Computed values

bare Co(0001), reaction TaCl5 → TaCl4* + Cl* (dissociative adsorption), 0.84 nm² cell; r2SCAN+rVV10; transition-state interatomic distance of the Ta–Cl bond broken in the reaction 2.86 Å; lower bound on the imaginary frequency of the transition state 76 cm⁻¹